Within hybrid DFT (HSE06), oxygen-site boron in HfZrO<sub>4</sub> [P2<sub>1</sub>, monoclinic] (an ordered alloy, on the 2a site with 2 Zr + 1 Hf + 1 O neighbours at a mean 2.21 Å) is found to have a distance between B and its nearest neighbor Zr in the -3 charge state of 2.11 Å and a displacement of B from the lattice site in charge state -3 of 0.42 Å.